orthorhombic niobium nickel arsenide (NbNiAs) (Pnma, no. 62) / r2SCAN meta-GGA / resistivity–mean free path product 48.1 10⁻¹⁶ Ω m² / resistivity–mean free path product along the most favorable axis 45.9 10⁻¹⁶ Ω m² / resistivity–mean free path product along the least favorable axis 51.8 10⁻¹⁶ Ω m² / signed spin polarisation of the current (majority +, minority −) 0.00 %
ThAlSi2 (P-3m1) / r2SCAN meta-GGA / resistivity–mean free path product 18.9 10⁻¹⁶ Ω m² / resistivity–mean free path product along the most favorable axis 14.5 10⁻¹⁶ Ω m² / resistivity–mean free path product along the least favorable axis 48.7 10⁻¹⁶ Ω m² / signed spin polarisation of the current (majority +, minority −) 0.00 %
ZrZn (Pm-3m) / r2SCAN meta-GGA / resistivity–mean free path product 59.1 10⁻¹⁶ Ω m² / resistivity–mean free path product along the most favorable axis 59.1 10⁻¹⁶ Ω m² / resistivity–mean free path product along the least favorable axis 59.1 10⁻¹⁶ Ω m² / signed spin polarisation of the current (majority +, minority −) 0.00 %
Co3Se4 (C2/m) / r2SCAN+rVV10 / resistivity–mean free path product 165.0 10⁻¹⁶ Ω m² / resistivity–mean free path product along the most favorable axis 133.5 10⁻¹⁶ Ω m² / resistivity–mean free path product along the least favorable axis 217.0 10⁻¹⁶ Ω m² / signed spin polarisation of the current (majority +, minority −) 0.00 %